First-principles data

diamond cubic Si (space group Fd-3m), Zn-Al pair (Zn(Si)–Al(Si)), charge 0, spin 1/2, about Cs symmetry, nucleus: Si with 3 Si at 2.34 to 2.37 Å and 1 Al at 2.41 Å, 4.52 Å from the atom with the most spin, mean of 2 alike | r²SCAN on HSE06 geometries (remark: the cell is far too small for this state; the isotropic part lacks core polarization) | isotropic ²⁹Si hyperfine coupling a -5.87 MHz | axial ²⁹Si hyperfine coupling b (A∥ = a + 2b) -3.33 MHz
4H-SiC, Fe in an interstitial position, 4H polytype, charge +1, spin 3/2, about C3v symmetry, nucleus: Si with 4 C at 1.86 to 1.88 Å, 3.93 Å from the atom with the most spin, mean of 3 alike | HSE (remark: the isotropic part lacks core polarization) | isotropic ²⁹Si hyperfine coupling a -10.9 MHz | axial ²⁹Si hyperfine coupling b (A∥ = a + 2b) -1.20 MHz